When an unsupported 6-cation-layer (011) slab cleaved from ferroelectric o-HfO₂ (Pca21) (polar axis c, bare) is calculated with HSE06 on r²SCAN+rVV10 geometries (remark: not checked against measurements; it may have no barrier to the lower form; only metastable; the k-mesh can miss a band edge), the ionisation energy EI on the P+ side is 5.61 eV, the ionization potential of the negatively polarized surface is 7.01 eV, the electron affinity (EA) on the face with positive polarisation charge is 1.47 eV, the electron affinity χ of the negatively poled surface is 2.87 eV and the theoretical band gap (counting any surface states) is 4.14 eV. We ran LAK on r²SCAN geometries on a Ga atom (bonded to 4 O; 3.36 Å from the defect) at an O vacancy holding two H (charge 0; as two H on metals; the missing O was bonded to 2 In, 1 Ga and 1 Zn; nearest metals In at 1.6 Å, Ga at 1.8 Å, Zn at 2.7 Å, In at 3.3 Å and Ga at 3.8 Å) in a-InGaZnO (In:Ga:Zn = 1:3:2) (remark: such values missed their lab check; a learned potential made the glass; the structure isn't a minimum in HSE06; includes a lasting rearrangement of the glass) and found that its ⁷¹Ga C_Q is -19.5 MHz. We ran LAK on H_i in an amorphous-Al₂O₃ stack bounded by Mo(110) electrodes, with 6.2 more O atoms per nm² (6.8 Å from the electrode's outer plane at interface 1, in the amorphous Al2O3, 8.9×10¹³ per cm²) (remark: one site in one model) and found that its charge state of the defect when the electrode sets the Fermi level is -1 e, its number of electrons transferred from the defect to the electrode (Bader) is -0.47 and its Bader charge on H is -0.77 e. We ran transition-state theory on HSE06-D3(BJ)//r²SCAN+rVV10 on tricarbonyl(trimethylenemethane)ruthenium adsorbed on a full inhibitor layer of aniline (bound by aniline + OH* → C6H6N* + H2O; 4.5 per nm²) on non-crystalline Al₂O₃ with 7.2 surface OH groups per square nanometer (1.11 nm² cell) (remark: not checked against measurements; one patch of a glass that a learned potential made; the slab has a lower form; with estimated vibrations) and found that its base-10 logarithm of the rate constant for desorption of the intact molecule in s⁻¹ at 150 °C is 12.9.